Computed values

DFT-PBEsol run on Ti4Ni4GeSi3 in Pm, #6, sheared by +4.5% between the [010] and [001] axes finished: DOS near E_F (about ±0.4 eV) = 0.530 states/eV per atom, ΔE vs. the undeformed cell = 9.545 meV per atom, σ_shear = 5.234 GPa
DFT-PBE run on CuMgO2 in P4/mmm, #123, in the unit cell of CuMnO2 finished: DOS near E_F (about ±0.4 eV) = 0.391 states/eV per atom, maximum spin magnetic moment on a single atom = 0.000 Bohr magnetons
DFT (r2SCAN) run on CoNi7Si4 in P-3m1, at 5 GPa finished: DOS near E_F (about ±0.4 eV) = 0.521 states/eV per atom
DFT-PBEsol run on Ru3PtNi3Ge4 in P3m1, -0.75% biaxial strain in the (0001) plane finished: DOS near E_F (about ±0.4 eV) = 0.711 states/eV per atom, ΔE vs. the undeformed cell = 1.766 meV per atom, average in-plane stress (tensile positive) = -2.571 GPa
DFT (LDA) run on ZrWSe2Te2 in P3m1, #156 (remark: doubtful) finished: DOS near E_F (about ±0.4 eV) = 0.509 states/eV per atom
r2SCAN+rVV10 run on WV3SeTe7 in Pm, -1% biaxial strain in the (001) plane finished: DOS near E_F (about ±0.4 eV) = 0.604 states/eV per atom, ΔE vs. the undeformed cell = 2.110 meV per atom, average in-plane stress (tensile positive) = -1.410 GPa
DFT-PBEsol run on Au2Ag3In5Sn2 in Cm, #8, biaxially strained by -1% in the (001) plane finished: DOS near E_F (about ±0.4 eV) = 0.366 states/eV per atom
GFN1-xTB (tight binding) run on GeSi5C5Sn in P3m1, #156, biaxially strained by -1% in the (0001) plane finished: DOS near E_F (about ±0.4 eV) = 0.085 states/eV per atom, ΔE vs. the undeformed cell = 3.169 meV per atom, average in-plane stress (tensile positive) = -3.608 GPa
vdW-DF-C09 run on MnFe2Pd4Co5 in Pmm2 finished: DOS near E_F (about ±0.4 eV) = 1.046 states/eV per atom, spin polarization near the Fermi level = -30.11 %, maximum spin magnetic moment on a single atom = 2.990 Bohr magnetons
PW91 run on NbMo3Se8 in Pmm2 finished: DOS near E_F (about ±0.4 eV) = 0.273 states/eV per atom
DFT (r2SCAN) run on HfZrTa2O8 in Pm, -1.5% uniaxial strain along [100] finished: DOS near E_F (about ±0.4 eV) = 0.396 states/eV per atom, ΔE vs. the undeformed cell = 1.792 meV per atom, axial stress under uniaxial loading (tensile positive) = -3.309 GPa
vdW-DF run on Mo3VS8 in Imm2, #44, sheared by +1.5% between the [100] and [001] axes finished: DOS near E_F (about ±0.4 eV) = 0.243 states/eV per atom